Simulation summary

Task: estimate the r²SCAN result for monoclinic Ga₂PdSr₂ in C2/m.
Answer: mean Bader charge (Sr) 1.31 e, mean Bader charge (Pd) -1.22 e and mean Bader charge (Ga) -0.70 e

Task: estimate the r²SCAN result for orthorhombic CuF₈Li₂Ru in Cmmm.
Answer: volume 11.0 Å³/atom